RbNa₂AsCl₆ (space group No. 148)
functional: SevenNet-l3i5+D3(BJ) (machine-learned potential)
enthalpy of formation: -1.52 eV per atom

Ni₂B (dinickel boride) (space group No. 62), neutral Ni vacancy (15-fold site), nickel-rich, 24 atoms/cell
functional: DFT-r2SCAN
E_f: 1.58 eV

BaCa2MgSi2O8 (space group P-3)
functional: AM05
remark: doubtful
hole conductivity effective mass (directional harmonic mean): 3.480 m_e

intermetallic Mg₉LaSc₂ (space group No. 12), neutral Mg vacancy (10-fold site), 36-atom simulation cell, with respect to the elemental phases
functional: AM05
remark: doubtful: it includes the strain energy of another functional's geometry
E_f: 1.15 eV